Simulation summary

r2SCAN+rVV10 run on strontium-doped Hf0.5Zr0.5O2, antipolar orthorhombic phase (Pbca), 6.25% of cation sites doped, 3.12% of oxygen sites vacant as compensation, clamped to the polar phase's (111) plane at 0% biaxial strain, in its own lowest orientation, one quasi-random Hf15Zr15Sr2O62 cell finished: average Bader charge of Sr = 1.60 e, average Bader charge of Hf = 2.72 e, average Bader charge of Zr = 2.68 e, average Bader charge of O = -1.36 e
LAK + Landauer transport run on Mo at the Σ3 STGB (boundary plane (111), tilt axis [1-10]) in bcc W, substituting for W, 5.75 solute atoms per nm² (remark: the same calculation in r2SCAN missed its lab check on pure metals' clean boundaries; may not be converged) finished: solute-induced increase in specific grain boundary resistance = 0 fΩ m², specific resistance = 1.67 fΩ m², R̄ = 55.3 %, G/A (Landauer) = 0.3304 ×10¹⁵ S/m²
r2SCAN meta-GGA run on monoclinic ZrO2, F–Sr complex (F_i–Sr_Zr), in its lowest form at each charge (remark: not checked against measurements) finished: lowest principal value of the defect elastic dipole, q = -3, Fermi energy at the valence-band maximum (expansion positive) = 17.1 eV, middle eigenvalue of the elastic dipole tensor, charge state -3, E_F at the valence band maximum (positive for lattice expansion) = 17.9 eV, maximum principal elastic dipole, charge -3, E_F − E_VBM = 0 (positive for expansion) = 28.8 eV
HSE06 on r2SCAN+rVV10 geometries run on scandium-doped Hf0.5Zr0.5O2 in the polar Pca2_1 phase, Sc on 12.5% of cation sites with compensating V_O on 3.12% of O sites, (001) film at -2% biaxial strain, one quasi-random Hf14Zr14Sc4O62 cell, uniform polarization reversal with the polar and spacer layers swapping roles (remark: the polar phase is strongly distorted) finished: computed E_gap (at the transition state) = 5.30 eV
CCSD(T)//ωB97X-D3(BJ) run on metathesis reaction WH3Cl3 + BH3 → WH4Cl2 + BH2Cl in the gas phase (remark: not checked against measurements) finished: enthalpy of reaction at 298 K = 9.3 kJ mol⁻¹
harmonic transition-state theory on optB88-vdW//rev-vdW-DF2 run on dissociation of adsorbed SiF3 into adsorbed SiF2 and F on the Si/Ti-terminated Ti5Si3(0001) surface (remark: the same calculation in rev-vdW-DF2 missed its lab check on barriers; the program warned about an electronic state) finished: log10 k_fwd (s⁻¹) at 200 °C = 3.6, log10 k_fwd (s⁻¹) at 300 °C = 5.3, log10 k_fwd (s⁻¹) at 400 °C = 6.5, base-10 logarithm of the per-site reverse rate constant in s⁻¹ at 300 °C and unit coverages = -2.1
optB88-vdW//rev-vdW-DF2 run on Al(hfac)(CH3)2(ads) → Al(CH3)2(ads) + hfac(ads) on Cu(111), hfac: hexafluoroacetylacetonate (remark: this method puts whole depositions too far uphill) finished: ΔE of reaction with adsorbates at infinite separation = 1.37 eV
r2SCAN meta-GGA run on amorphous In-Zn oxide (In:Zn = 1:3), Zn atom (bonded to 3 O; to 4 O without the defect; 3.16 Å from the defect) at an O vacancy holding two H (charge 0; as two H on metals; the missing O was bonded to 4 Zn; nearest metals Zn at 1.7 Å, Zn at 2.0 Å, Zn at 2.5 Å, Zn at 3.1 Å and Zn at 3.4 Å) (remark: such values missed their lab check; a learned potential made the glass; includes a lasting rearrangement of the glass) finished: nuclear quadrupole coupling constant C_Q of ⁶⁷Zn = 52.7 MHz, quadrupolar asymmetry parameter η_Q = 0.22